DFT results

Crystal & Symmetry & System & Theory & Result \\
\hline
calcium metasilicate & C2/c, monoclinic & (1 1 -1) surface & r²SCAN & surface energy per unit area 0.85 J/m^2 \\
Ag4CoS3 & P21/c & - & r²SCAN+rVV10 & ΔH$_f$ -0.20 eV per atom \\